{"formula": "CoRuCuAl₂", "sg": "#99", "xc": "PET-MAD-S 1.6 (machine-learned potential)", "average volume per atom [A^3/atom]": 12.3}
{"formula": "Pb₂LaBiO₆", "sg": "#12", "case": "same cell size and shape as Ba₂LaBiO₆", "xc": "DFT-PBEsol", "modulus of rigidity (Hill average) [GPa]": 28.22, "Young's modulus (Voigt–Reuss–Hill average) [GPa]": 74.74, "Poisson's ratio νH in the Hill approximation": 0.324, "speed of sound (longitudinal, polycrystalline) [km s⁻¹]": 3.571, "polycrystalline shear wave velocity [km s⁻¹]": 1.821}
{"formula": "rocksalt hafnium monocarbide", "xc": "DFT-r2SCAN", "average volume per atom [A^3/atom]": 12.4}
{"formula": "Cs₂NaInClF₅", "sg": "#107", "xc": "DFT-PBEsol", "ΔEf [eV/atom]": -2.55}